Calculated properties

1. tetragonal ordered Ba0.5Ca0.5CrO3 (No. 123), nonmagnetic calculation: PBEsol+U near-Fermi-level density of states (DOS, window half-width ≈ 0.2 eV) 0.596 states/eV per atom
2. monoclinic ordered Zr0.5Ti0.5SnS4 (No. 10): PBEsol (remark: doubtful: it includes the strain energy of another functional's geometry) ΔHf -0.89 eV atom⁻¹